formula	symmetry	system	method	remark	result	experiment
1T-NbS2	P-3m1	-	HLE17	-	DOS within ~0.4 eV of EF 0.600 states/eV per atom	-
BaZn3Al4	P4/mmm	Pb substituting for Al, 1 in 16	SevenNet-0 (machine-learned potential)	-	energy of substitution 0.35 eV	-
V5MnFe4	P4/mmm	(110) surface, 4.0 Å film	DFT-PBEsol	-	net spin moment 0.01 μ_B/atom	-
orthorhombic AgCu7	Cmmm, no. 65	Au_Ag, 1 out of 4	DFT-PBEsol	-	energy of substitution -0.48 eV	-
tetragonal NbAu2	I4/mmm, no. 139	W_Nb, 1 out of 9	r2SCAN+D3(BJ)-ATM	-	DOS within ~0.4 eV of EF 0.629 states/eV per atom	-
cubic Ti3HfCN3	Pm-3m, no. 221	Sn_Hf, 1 out of 4	DFT-r2SCAN	-	cell length a 4.347 Å; ⟨d⟩ from the doped site to its 6 NNs 2.153 Å; change in average atomic volume 0.247 %	-
tetragonal UAsS	I4/mmm, no. 139	-	DFT (LDA)	-	DOS within ~0.2 eV of EF 1.700 states/eV per atom; spin polarization P close to the Fermi level 66.05 %; max. atomic spin moment ms 1.637 Bohr magnetons	UAsS (ZrSiS type, P4/nmm): ordered moment = 1.2 μB (for U)
orthorhombic CsMg2Zn2As3	Pmmm, no. 47	Li_Zn, 1 out of 8	PET-OMAD-S (machine-learned potential)	-	energy of substitution -0.38 eV	-
triclinic MgGaAlSe3Te	P1, no. 1	neutral Ga_Te, 35-atom supercell	TPSS	-	net spin magnetization integrated over the cell 1 Bohr magnetons; max. atomic spin moment ms 0.204 Bohr magnetons	-
tetragonal HfAsP(100)	P4/nmm, no. 129	3.6 Å thick film	DFT-HSE06	-	EA 4.50 eV	-
monoclinic Ga6Al2NP7	Cm, no. 8	-	DFT (LDA)	-	calculated energy gap between occupied and unoccupied states 0.000 eV	-
TaNbCu3Al3	P4mm	Co substituting for Cu (next to 2 Al, 6 Cu, 2 Nb and 2 Ta), 1 in 12	DFT-HSE06	-	energy of substitution 0.35 eV	-
Co2Ni	-	(001) surface slab, approx. thickness: 10 Å, orientation: {100} (parent cubic basis), substitution: Fe for outermost Co	DFT-r2SCAN	-	DOS within ~0.2 eV of EF 0.871 states/eV per atom; max. atomic spin moment ms 3.089 Bohr magnetons	-
Ca3Cu7MgZn	R-3m	-	r2SCAN+rVV10	-	DOS within ~0.4 eV of EF 0.464 states/eV per atom	-
trigonal Y3NiIn3Si2	P31m, no. 157	neutral Ni_In, 27-atom supercell	DFT (LDA)	-	DOS within ~0.4 eV of EF 0.472 states/eV per atom	-
monoclinic In2S5	Cc, no. 9	neutral S_i, 28-atom supercell, In-rich conditions	AM05	doubtful: it includes the strain energy of another functional's geometry	formation energy E_f 1.76 eV	-